First-principles data

a-Si3N4 surface at coverages of 4.3 nm⁻² for NH2 and 4.3 nm⁻² for NH, surface N atom (bonded to H and Si, and to O of the adsorbate; 0.5 Å below the adsorbate-free surface's top heavy atom) beside reacted O2 (split into O (on N) and O (on Si)), surface concentration Γ = 0.86 nm⁻² by PBEsol ΔSCF on r2SCAN+rVV10 geometries (remark: its lab check passed, but had no case like this; one small patch, and a learned potential made the glass; the surface is metastable, as it has a lower form; other products may be lower; less sure, as electrons probably drifted into a level that the hole pulls down) => N 1s core ionization energy (relative to the vacuum level of the surface with no adsorbate, calibrated using one experimental peak) 403.59 eV, N 1s BE shift from the substrate signal 2.43 eV
amorphous SiO2 with 4.1 OH per nm², N atom (in C6H16N, which has no bond to the surface; bonded to H and 3 C; donating an H bond to O) of reacted NEt3 (turned into C6H16N (with H from the slab, with no bond to the surface)), coverage 0.69 per nm² by PBEsol ΔSCF on r2SCAN+rVV10 geometries (remark: its lab check passed, but had no case like this; one small patch, and a learned potential made the glass; the surface is metastable, as it has a lower form; other products may be lower) => N 1s core ionization energy (relative to the vacuum level of the surface with no adsorbate, calibrated using one experimental peak) 406.97 eV